formula  space group  case  functional  formation enthalpy [eV atom⁻¹]
PtSeS  No. 10  P2/m order with 67% unlike pairs  rev-vdW-DF2  -0.41
Sr-Zn-In compound SrZnIn3  No. 107  -  r2SCAN+D3(BJ)+SOC  -0.43
Sr-Co-Cu compound SrCoCu4  No. 187  -  DFT (r2SCAN)  0.08
Ag5F4Cl  I4/m  -  DFT-PBEsol  -0.77